a-LaAlO3, reaction Al-O + H2O → Al-OH + H-O of one molecule with one Al-O bond, for cleavage of one typical 1.75 Å bond between the Al under attack (bound to 4 O) and the departing O (bound to 2 Al and 2 La, at 85°, 121° and 126° to that bond) by transition-state theory on r2SCAN+rVV10 (remark: not checked against measurements; a learned potential made the glass; other bonds change too; includes the molecule's move from another atom, where it may react more easily; no tunnelling or back reaction) → log10 of the pre-exponential factor in s⁻¹ at 25 °C, including the zero-point contribution 13.3, log10 of the pre-exponential factor in s⁻¹ at 400 °C, including the zero-point contribution 13.3, log10 of the pre-exponential factor in s⁻¹ at 900 °C, including the zero-point contribution 13.4